Calculated properties

HfNi2Te3 [C2/m]; PBEsol+DMFT; largest paramagnetic-state d-shell local moment at long times 0.278 μB; largest instantaneous d-shell magnetic moment 1.013 μB; quasiparticle mass enhancement 1.677
TiTaWAl [F-43m], (110) surface, 4.5 Å film; PBEsol+DMFT; largest paramagnetic-state d-shell local moment at long times 0.207 μB; largest instantaneous d-shell magnetic moment 1.616 μB; quasiparticle mass enhancement 1.078
hafnium manganese oxide HfMnO₄ [P2/c], F_O (next to 2 Hf and 1 Mn), 1-in-16 replacement; PBEsol+DMFT (remark: not the ground state); largest paramagnetic-state d-shell local moment at long times 3.889 μB; largest instantaneous d-shell magnetic moment 3.975 μB
niobium gallium nitride Nb₃GaN [Cmcm]; PBEsol+DMFT; largest paramagnetic-state d-shell local moment at long times 0.090 μB; largest instantaneous d-shell magnetic moment 1.703 μB; quasiparticle mass enhancement 1.100
calcium vanadium nitride Ca₃VN₃ [Cmcm], Cd_V, 1-in-4 replacement; PBEsol+DMFT; largest paramagnetic-state d-shell local moment at long times 0.383 μB; largest instantaneous d-shell magnetic moment 1.627 μB
niobium tungsten oxide Nb₃WO₆ [P1], Hᵢ⁰, supercell of 30 atoms; PBEsol+DMFT (remark: doubtful: the cells may differ in a second way, such as a distortion that only some of them made, so their differences needn't come from the stated change); largest paramagnetic-state d-shell local moment at long times 0.187 μB; largest instantaneous d-shell magnetic moment 1.544 μB
iron cobalt germanide Fe₁₄CoGe [Cmmm]; PBEsol+DMFT; largest paramagnetic-state d-shell local moment at long times 1.948 μB; largest instantaneous d-shell magnetic moment 2.406 μB
Heusler FeCo2Ge [Fm-3m], Zn substituting for Ge, 1 in 8; PBEsol+DMFT; largest paramagnetic-state d-shell local moment at long times 2.576 μB; largest instantaneous d-shell magnetic moment 2.765 μB
LiFeSiO₄ [Pc], Na_Li, 1-in-4 replacement; PBEsol+DMFT; largest paramagnetic-state d-shell local moment at long times 4.709 μB; largest instantaneous d-shell magnetic moment 4.736 μB
intermetallic MoCo₂Pt, slab cut parallel to the (100) plane, thickness ≈ 7 Å, Ir substituted for the outermost Co; PBEsol+DMFT; largest paramagnetic-state d-shell local moment at long times 0.593 μB; largest instantaneous d-shell magnetic moment 1.807 μB; quasiparticle mass enhancement 1.433
intermetallic BaMn₂Bi₂ [I4/mmm]; PBEsol+DMFT (remark: not the ground state); largest paramagnetic-state d-shell local moment at long times 3.701 μB; largest instantaneous d-shell magnetic moment 3.801 μB
intermetallic Nb₂Pt₉Al [P4/mmm]; PBEsol+DMFT; largest paramagnetic-state d-shell local moment at long times 0.203 μB; largest instantaneous d-shell magnetic moment 1.706 μB
P-Ti₃AlC, Nb_Al, 25% Nb substitution; PBEsol+DMFT; largest paramagnetic-state d-shell local moment at long times 0.195 μB; largest instantaneous d-shell magnetic moment 1.776 μB
Zr5TiO8 [Cmmm]; PBEsol+DMFT; largest paramagnetic-state d-shell local moment at long times 0.327 μB; largest instantaneous d-shell magnetic moment 1.435 μB; quasiparticle mass enhancement 1.214
rubidium vanadium fluoride Rb₂VF₄ [I4/mmm]; PBEsol+DMFT; largest paramagnetic-state d-shell local moment at long times 2.982 μB; largest instantaneous d-shell magnetic moment 3.011 μB
vanadium manganese germanide V₅Mn₆Ge [Cmmm], (010) surface, 12.0 Å slab; PBEsol+DMFT; largest paramagnetic-state d-shell local moment at long times 2.407 μB; largest instantaneous d-shell magnetic moment 3.000 μB
palladium copper antimonide PdCu₄Sb [F-43m], Pt_Cu, 1-in-16 replacement; PBEsol+DMFT; largest paramagnetic-state d-shell local moment at long times 0.020 μB; largest instantaneous d-shell magnetic moment 0.628 μB
β-Si₃N₄ [P6₃/m], Nb_Si, 8.33% Nb substitution; PBEsol+DMFT; largest paramagnetic-state d-shell local moment at long times 0.870 μB; largest instantaneous d-shell magnetic moment 1.613 μB
iron silicide Fe₅Si₃ [Im-3m]; PBEsol+DMFT; largest paramagnetic-state d-shell local moment at long times 2.218 μB; largest instantaneous d-shell magnetic moment 2.510 μB
Ruddlesden–Popper Sr₃V₂O₇ [I4/mmm]; PBEsol+DMFT; largest paramagnetic-state d-shell local moment at long times 0.433 μB; largest instantaneous d-shell magnetic moment 1.574 μB
lanthanum chromium iron phosphide LaCrFeP₂ [I-4m2], W_Cr, 1-in-5 replacement; PBEsol+DMFT; largest paramagnetic-state d-shell local moment at long times 1.293 μB; largest instantaneous d-shell magnetic moment 2.301 μB
copper cobalt nickel sulfide CuCoNiS₄ [Imma]; PBEsol+DMFT; largest paramagnetic-state d-shell local moment at long times 0.092 μB; largest instantaneous d-shell magnetic moment 1.295 μB
barium nickel oxide BaNi₄O₈ [R-3m], Bi_Ni (site 1 of 2), 6.25% Bi substitution; PBEsol+DMFT; largest paramagnetic-state d-shell local moment at long times 0.948 μB; largest instantaneous d-shell magnetic moment 1.353 μB
Mn3InGaAl [Pm]; PBEsol+DMFT; largest paramagnetic-state d-shell local moment at long times 3.166 μB; largest instantaneous d-shell magnetic moment 3.391 μB
HfMoPt4Si6 [Pm]; PBEsol+DMFT; largest paramagnetic-state d-shell local moment at long times 0.046 μB; largest instantaneous d-shell magnetic moment 1.688 μB
VSiO3 [C2/c], (001) surface, 7.4 Å film; PBEsol+DMFT (remark: not the ground state); largest paramagnetic-state d-shell local moment at long times 2.949 μB; largest instantaneous d-shell magnetic moment 3.021 μB
intermetallic Ta₃Nb₂Fe [Cmmm]; PBEsol+DMFT; largest paramagnetic-state d-shell local moment at long times 0.416 μB; largest instantaneous d-shell magnetic moment 1.866 μB; quasiparticle mass enhancement 1.180
Sr₂MnAsO₆ [I4/m]; PBEsol+DMFT; largest paramagnetic-state d-shell local moment at long times 3.768 μB; largest instantaneous d-shell magnetic moment 3.883 μB
rubidium potassium manganese fluoride RbKMnF₆ [F-43m]; PBEsol+DMFT; largest paramagnetic-state d-shell local moment at long times 2.945 μB; largest instantaneous d-shell magnetic moment 3.099 μB
LTO La₂CuO₄, Hf_Cu, 1-in-4 replacement; PBEsol+DMFT; largest paramagnetic-state d-shell local moment at long times 0.005 μB; largest instantaneous d-shell magnetic moment 0.251 μB
(100) B19 TiAu martensite surface, 4.6 Å slab; PBEsol+DMFT; largest paramagnetic-state d-shell local moment at long times 0.798 μB; largest instantaneous d-shell magnetic moment 1.821 μB; quasiparticle mass enhancement 1.687
(11-20) TlMnAsI₆ surface [P312], 3.7 Å slab; PBEsol+DMFT; largest paramagnetic-state d-shell local moment at long times 4.840 μB; largest instantaneous d-shell magnetic moment 4.856 μB